Calculated properties

[LDA] TiNi2Al (Fm-3m), (110) surface, 4.2 Å film (remark: doubtful: it includes the strain energy of another functional's geometry): surface energy = 2.2 J/m2
[PBEsol] ordered NiGe₀.₅Si₀.₅ (010) surface (Pmc2₁, No. 26), 5.6 Å thin film: surface energy = 2.2 J/m2